DFT results

Cr10Rh3Al2 [I4/mmm, #139]
functional: r2SCAN
volume: 13.6 Å³ per atom